Calculations on the (0001) surface of Li2AuP in P6_3/mmc (11.7 Å film) with r2SCAN+SOC yield a γ_surf of 0.44 J/m^2.
Calculations on the (10-10) surface of AlVC2 in P6_3mc (5.7 Å film) with DFT (PBEsol) yield a γ_surf of 1.67 J/m^2.
Calculations on the (11-20) surface of PbSiC2 in R3m (6.8 Å film) with PET-MAD-S 1.6 (machine-learned potential) yield a γ_surf of 0.40 J/m^2.
With DFT (PBEsol), we obtain for the (11-20) surface of AgAuCuSn in P3m1 (8.4 Å film) a γ_surf of 0.87 J/m^2.
Calculations on the (11-20) surface of In3PAsSb in P3m1 (8.7 Å film) with DFT (PBE) (remark: doubtful: it includes the strain energy of another functional's geometry) yield a γ_surf of 0.39 J/m^2.
Calculations on the (11-20) surface of BAlN2 in P3m1 (4.3 Å film) with PBE+D3(BJ) (remark: doubtful: it includes the strain energy of another functional's geometry) yield a γ_surf of 1.87 J/m^2.
With RPBE, we obtain for the (010) surface of SnGeN2 in Ima2 (11.7 Å film) (remark: doubtful: it includes the strain energy of another functional's geometry) a γ_surf of 0.85 J/m^2.
Calculations on the (10-10) surface of wurtzite ZnS (16.4 Å film) with PET-OMAD-S+D3(BJ) (machine-learned potential) yield a γ_surf of 0.75 J/m^2.
As measured, SiC (hexagonal, P63mc) has a mean surface energy of 3 J/m². With PET-OMat-S (machine-learned potential), we obtain for the (11-20) surface of SiC in P-6m2 (10.8 Å film) a γ_surf of 2.09 J/m^2.
When Pt (Fm-3m) is measured, the mean surface energy is 2.28 J/m² (polycrystal). Calculations on the (001) surface of Pt in Fm-3m (17.6 Å film) with DFT (PBEsol) yield a γ_surf of 2.27 J/m^2.
With DFT (PBE), we obtain for the (10-10) surface of CdMn3Te4 in P-3m1 (7.3 Å film) (remark: not the ground state) a γ_surf of 0.30 J/m^2.
With PBE+D3(BJ), we obtain for the (10-10) surface of InGaAl2O6 in P-3m1 (5.5 Å film) (remark: doubtful: it includes the strain energy of another functional's geometry) a γ_surf of 1.17 J/m^2.
With DFT (PBE), we obtain for the (100) surface of HfZrO4 in Pmmn (5.3 Å film) (remark: doubtful: it includes the strain energy of another functional's geometry) a γ_surf of 1.73 J/m^2.
Calculations on the (11-20) surface of InGaSbBi in R3m (9.1 Å film) with PET-MAD-S 1.6 (machine-learned potential) yield a γ_surf of 0.38 J/m^2.
With DFT (PBEsol), we obtain for the (001) surface of argutite (GeO2) (4.3 Å film) a γ_surf of 2.48 J/m^2.
With SevenNet-l3i5 (machine-learned potential), we obtain for the (100) surface of TiPtSi2 in Pmn21 (8.1 Å film) a γ_surf of 0.96 J/m^2.